Calculated properties

a free-standing (011) film of 3 cation layers cut from antipolar orthorhombic (Pbca) HfO2, indexed on a 10.0 × 5.2 × 5.0 Å cell, bare by r²SCAN+rVV10 (remark: this method missed its lab check; the film left that phase as it relaxed, and what it became depends on the search) => bulk-referenced out-of-plane strain between cation planes 1 and 2 (labeled from the surface, two-face average) -13.6 %
a free-standing (001) film of 6 cation layers cut from tetragonal (P42/nmc) ZrO2, indexed on a 3.6 × 3.6 × 5.2 Å cell, with 1 NH3 taken up on each face per 26 Å² cell by r²SCAN+rVV10 (remark: not checked against measurements; the film left that phase as it relaxed, and what it became depends on the search; sensitive to the arrangement of H) => Δd_1,2/d_bulk (cation layers counted from the higher-vacuum-level face) 1.3 %, Δd_2,3/d_bulk (cation layers counted from the higher-vacuum-level face) 1.6 %, Δd_3,4/d_bulk (cation layers counted from the higher-vacuum-level face) 1.5 %, Δd_4,5/d_bulk (cation layers counted from the higher-vacuum-level face) 1.6 %, Δd_5,6/d_bulk (cation layers counted from the higher-vacuum-level face) 1.0 %